Computed values

Q: What does DFT (PBEsol) give for tetragonal CuZn2GaS4 (I-4)?
A: The ΔHf is -0.72 eV per atom.